Calculated properties

Crystal & System & Theory & Remark & Free-surface segregation energy from a substitutional site in bulk NiAl (negative if bound) (solute on the Ta fracture surface) [eV] \\
\hline
Ti substituted at Ni sites of the NiAl/bcc Ta (110)/(110) coincidence interface & area per solute 0.70 nm², surface cell ratio 2:3, relative rotation 0°, residual Ta strain 0.1% / 0.1% & r2SCAN meta-GGA & not checked against measurements; an idealized interface, with no sites tried inside the Ta; the conductor would break within itself first & -0.40 \\